compound & space group & case & method & result & measured \\
\hline
BaB12H12 & P31c & at 300 K & r2SCAN & phonon thermal conductivity (κph) 1.5 W m-1 K-1; monoisotopic lattice thermal conductivity 1.5 W m-1 K-1; lattice thermal conductivity including grain-boundary scattering (100 nm grains) 1.2 W m-1 K-1; lattice heat diffusivity 1.1 mm²/s & - \\
Fe2SiO4 (iron orthosilicate) & R-3, rhombohedral & at 300 kelvin & r2SCAN+U & phonon thermal conductivity (κph) 9.6 W m-1 K-1; monoisotopic lattice thermal conductivity 9.6 W m-1 K-1; lattice thermal conductivity including grain-boundary scattering (100 nm grains) 6.9 W m-1 K-1; lattice heat diffusivity 3.2 mm²/s; anharmonic phonon linewidth as a percentage of phonon frequency (weighted by heat capacity) 1.6 & Fe2SiO4 (Pnma): thermal conductivity 3.5 W/(m K) (296 K) \\
Li2C2 (lithium carbide) & Immm, orthorhombic & at 300 kelvin & r2SCAN & lattice thermal conductivity (κl) along [100] 9.4 W m-1 K-1; b-axis lattice thermal conductivity 16 W m-1 K-1; κph ∥ c 9.9 W m-1 K-1 & - \\
UMgB2O7 & Pbcm, orthorhombic & at 300 kelvin & r2SCAN & lattice thermal conductivity (κl) along [100] 4.3 W m-1 K-1 & - \\
Sr2S2O7 & Cm, monoclinic & at 300 kelvin & r2SCAN & lattice thermal conductivity (κl) along [100] 1.9 W m-1 K-1; κph ∥ c 2.6 W m-1 K-1 & - \\
TiTa(PO4)3 & R3c & at 300 K & r2SCAN & lattice thermal conductivity (κl) along [100] 1.6 W m-1 K-1; b-axis lattice thermal conductivity 1.6 W m-1 K-1; κph ∥ c 1.3 W m-1 K-1 & - \\
GdWO4Br (gadolinium bromotungstate) & P-1, triclinic & at 300 kelvin & r2SCAN & phonon thermal conductivity (κph) 1.0 W m-1 K-1; monoisotopic lattice thermal conductivity 1.1 W m-1 K-1; lattice thermal conductivity including grain-boundary scattering (100 nm grains) 0.92 W m-1 K-1; lattice heat diffusivity 0.58 mm²/s; anharmonic phonon linewidth as a percentage of phonon frequency (weighted by heat capacity) 3.4 & - \\
Zr(SeO3)2 (zirconium selenite) & P21/c, monoclinic & at 300 kelvin & r2SCAN & lattice thermal conductivity (κl) along [100] 1.8 W m-1 K-1; b-axis lattice thermal conductivity 1.4 W m-1 K-1; κph ∥ c 1.1 W m-1 K-1 & - \\
YCu3O6H6Cl3 & P-3m1, trigonal & at 300 kelvin & r2SCAN & κph ∥ c 1.2 W m-1 K-1 & - \\
CaLaO4B & Pnma, orthorhombic & at 300 kelvin & r2SCAN & lattice thermal conductivity (κl) along [100] 1.3 W m-1 K-1; b-axis lattice thermal conductivity 2.7 W m-1 K-1; κph ∥ c 1.6 W m-1 K-1 & - \\
Mg(OH)F (magnesium hydroxyfluoride) & Pnma, orthorhombic & at 300 kelvin & r2SCAN & phonon thermal conductivity (κph) 12 W m-1 K-1; monoisotopic lattice thermal conductivity 12 W m-1 K-1; lattice thermal conductivity including grain-boundary scattering (100 nm grains) 9.5 W m-1 K-1; lattice heat diffusivity 4.0 mm²/s; anharmonic phonon linewidth as a percentage of phonon frequency (weighted by heat capacity) 1.5 & - \\
Nd2CuS2O14Te2 & P-1, triclinic & at 300 kelvin & r2SCAN & lattice thermal conductivity (κl) along [100] 3.0 W m-1 K-1; b-axis lattice thermal conductivity 2.0 W m-1 K-1; κph ∥ c 2.0 W m-1 K-1 & - \\
CuP2O6 & C2/c & at 300 K & r2SCAN & phonon thermal conductivity (κph) 1.7 W m-1 K-1; monoisotopic lattice thermal conductivity 1.7 W m-1 K-1; lattice heat diffusivity 0.76 mm²/s; anharmonic phonon linewidth as a percentage of phonon frequency (weighted by heat capacity) 2.6 & - \\
RuNa4H6 & R-3c, rhombohedral & at 300 kelvin & r2SCAN & lattice thermal conductivity (κl) along [100] 2.6 W m-1 K-1; b-axis lattice thermal conductivity 2.6 W m-1 K-1; κph ∥ c 3.2 W m-1 K-1 & - \\
Zn4B6O12Se & I-43m & at 600 K & r2SCAN & phonon thermal conductivity (κph) 9.1 W m-1 K-1; lattice thermal conductivity including grain-boundary scattering (100 nm grains) 4.9 W m-1 K-1; lattice heat diffusivity 2.6 mm²/s & - \\
Ca2MgC3O9 & P31c, trigonal & at 300 kelvin & r2SCAN & lattice thermal conductivity (κl) along [100] 2.8 W m-1 K-1; b-axis lattice thermal conductivity 2.8 W m-1 K-1; κph ∥ c 2.7 W m-1 K-1 & - \\